DFT results

- ScAuGe (space group F-43m), -0.8% uniaxial strain along [111]: DFT-PBEsol strain-induced change in total energy 0.648 meV per atom, stress along the uniaxial loading direction (positive for tension) -1.253 GPa
- KIn<sub>2</sub>Cu<sub>3</sub>P<sub>2</sub> (space group R-3m): r2SCAN+rVV10 ΔH<sub>f</sub> -0.08 eV atom⁻¹
- CdHgBe2Te4 (space group P3m1): PET-MAD-S 1.6 (machine-learned potential) (remark: without LO-TO splitting) ω<sub>max</sub>(Γ) 480 cm^-1
- Ga<sub>4</sub>TeS<sub>3</sub>H<sub>4</sub> (space group P1): rVV10 (remark: doubtful: the cell and its end members may not have kept one structure) alloy formation enthalpy from the P1 parent compounds GaSH and GaTeH 21.34 meV per atom
- ordered Mg<sub>0.25</sub>Hg<sub>0.75</sub>Se<sub>0.25</sub>Te<sub>0.75</sub> (space group R3m), +0.8% (0001) biaxial strain: PET-OMat-S (machine-learned potential) strain-induced change in total energy 0.876 meV per atom, average of the two in-plane principal stresses (tension taken as positive) 0.512 GPa
- ScGe2SbTe5 (space group Cm): HLE17 harmonic average of the effective mass of holes over crystal directions 0.330 m₀
- BaTiAs<sub>2</sub> (space group P6<sub>3</sub>/mmc), +3.6% (0001) biaxial strain: SevenNet-0 (machine-learned potential) (remark: without LO-TO splitting) ω<sub>max</sub>(Γ) 212 cm^-1
- YCuSnSe<sub>2</sub>S (space group Cc), +1.2% (100) biaxial strain: DFT-HSE06 calculated lowest direct band-gap energy E<sub>dir</sub> 2.236 eV